Calculated properties

With HSE06 hybrid DFT, we obtain for a complex of substitutional hafnium on the aluminum site and substitutional gallium on the aluminum site in alpha-alumina (R-3c) (lowest-energy configuration for each charge state) (remark: not checked against measurements) a minimum eigenvalue of the elastic dipole tensor P(q = +1), electron chemical potential at the VBM (positive for a defect that expands the host) of 20.1 eV, an elastic dipole tensor, middle principal component, q = +1, EF at VBM, positive if the defect expands the lattice of 20.1 eV and a highest elastic dipole principal value for the defect with charge +1, Fermi level at the top of the valence band (expansion positive) of 23.4 eV.
With a mean-field microkinetic model on optB88-vdW//rev-vdW-DF2 (worse than guessing on published processes), we obtain for thermal ALD of TiSi2 on Si-terminated C49-TiSi2(021) (axes a < c < b) from Ti(CH3)2Cp2, then Si3H8 (doses: 10 Pa for 2 s then 100 Pa for 10 s, with 5 s purges) (remark: this model missed its lab check; the model has no sink for the precursor's carbon, so any that stays limits growth; no growth of TiSi2, with solid SiC favoured; that may be false, as this functional puts deposition too far uphill) a net per-cycle Si growth at 400 °C of 0.0059 atoms/nm² and a net per-cycle Ti growth at 400 °C of 0.00 atoms/nm².
Calculations on the adsorbed product of the step N2H4 → NHNH2* + H* (N2H4 dissociates at a bond to H) on bare Ta(110) surface (areal coverage of 0.81 per square nanometer) with r²SCAN on r²SCAN+rVV10 geometries (remark: the product may have lower forms) yield an adsorbate-modified work function of 4.11 eV.
With HSE06 hybrid DFT, we obtain for a complex of substitutional tantalum on the hafnium site and substitutional nitrogen on the oxygen site in monoclinic hafnium oxide (oxygen site having 3 hafnium neighbours, mean distance 2.08 Å, excess of spin-up over spin-down worth 1 μB at charge +3 and 0 μB at charge +2, charge +3 relaxed to a metastable form) (remark: one charge is never the lowest (negative U); the pair isn't bound at some charges; such energies were too low in their lab check) a vertical emission energy for recombination of a conduction band electron with the defect in charge state +3 of 3.08 eV and a vertical optical ionization energy, electron to the conduction band, initial charge state +2 of 5.70 eV.
With HSE06 on r²SCAN+rVV10 geometries, we obtain for a free-standing (001) slab of polar orthorhombic (Pca21) Hf₀.₅Zr₀.₅O₂ with 6 cation layers (1 F⁻ added at the positive polar surface and 1 F replacing O at the negative one per 53 Å², 1×2 in-plane supercell, polar c axis, Hf planes alternating with Zr planes) (remark: not checked against measurements; the k-mesh can miss a band edge) a χ (P⁻ surface) of 3.34 eV and a computed E_gap (counting any surface states) of 5.14 eV.
With RPBE, we obtain for diffusion of the pair of substitutional S and a vacancy on Si sites along the coincidence interface of Si-terminated NiSi2(111) with Si-terminated 3C-SiC(111) (9:13 lattice match, 13.9° rotation, strains of 2.9% and 2.9% in SiC) (remark: the same calculation in r2SCAN missed its lab check; an idealized interface) a migration energy along [-101] of 2.12 eV, a migration energy along [1-21] of 2.12 eV, a lowest activation energy for migration along the boundary minus that in the bulk of 0.76 eV and a migration barrier in the easiest direction minus the bulk's, plus the segregation energy of -0.15 eV.
Calculations on a Ga atom (bonded to 4 O; 3.13 Å from the defect) at interstitial H (charge -1; as a hydroxyl; nearest metals Ga at 2.5 Å, In at 2.7 Å, Ga at 2.9 Å, In at 2.9 Å and Ga at 3.1 Å) in amorphous phase of In-Ga-Zn-O with 2:3:1 cation stoichiometry with r2SCAN meta-GGA (remark: not checked against measurements; a learned potential made the glass; metals trap two of the electrons, and in HSE06 such forms are almost never as stable as charge +1; without the cell's charged background, about 0.2 eV higher per unit of positive charge; with the core hole its sign may differ) yield a Ga 1s binding energy shift in the initial-state approximation, relative to the Ga mean in the pristine film of -0.19 eV and an initial-state Ga 1s core-level binding energy shift relative to the same atom in the defect-free structure of 0.01 eV.
Calculations on palladium monosilicide (Pnma) (structure type MnP, lattice parameters b < a < c, [100] tensile test under uniaxial stress conditions) with r2SCAN meta-GGA (remark: past the first instability in r2SCAN) yield a transverse strain along [010] at 15% tensile strain of -11.4 %, a transverse strain along [010] at 17.5% tensile strain of -13.2 % and a transverse strain along [010] at 20% tensile strain of -14.9 %.
With r²SCAN on HSE06 geometries, we obtain for a complex of substitutional zinc on the gallium site and substitutional indium on the gallium site in gallium nitride (charge state 0, total spin 1/2, point group approx. Cs) a total gallium spin population of -0.03 electrons, a total indium spin population of 0.00 electrons, a total nitrogen spin population of 0.99 electrons and a total zinc spin population of 0.04 electrons.
Calculations on the aqueous equilibrium [WO2(C3H2O4)(OH)2]²⁻ + C3H4O4 ⇌ [WO2(C3H2O4)2]²⁻ + 2 H2O (ligand, in any protonation state: malonate) with LC-ωPBE-D3(BJ)/SMD//B3LYP-D4 with no outer waters (remark: not checked against measurements, and ωB97M-V/SMD's mean absolute error on binding constants is 9.3 log units) yield a log Keq at 25 °C of 6.9.
With RPBE, we obtain for fcc Cu Σ5(310)[001] STGB (Si on a host site at the boundary) (1 Si atom per 0.20 nm² of GB, loaded normal to the GB at 0 K, lateral dimensions fixed, 40-site bicrystal, minimum width 3.6 Å, GB spacing 12 Å, strain relative to the clean bicrystal length, tension positive) a normal traction at 0% strain of 0.3 GPa, a normal traction at 3% strain of 4.6 GPa, a normal traction at 6% strain of 8.1 GPa, a normal traction at 9% strain of 10.8 GPa, a normal traction at 12% strain of 12.7 GPa and a normal traction at 12.75% strain of 13.1 GPa.
With r²SCAN-D4//ωB97X-D3(BJ), we obtain for the product complex of the gas-phase abstraction Cu(iPr-amd) + O → Cu(CH3CH(CH3)NC(CH3)NC(CH3)CH3) + OH (triplet; iPr-amd: N,N'-diisopropylacetamidinate) (remark: not checked against measurements) an enthalpy minus the summed enthalpies of the isolated reactants, all at 298 K of -417.4 kJ/mol.